With vdW-DF, we obtain for Sc4In3N7 (R-3m) (R-3m order with 14% unlike pairs) a ΔE relative to the R$\bar{3}$m ordered structure (29% unlike pairs) of -5.678 meV per atom.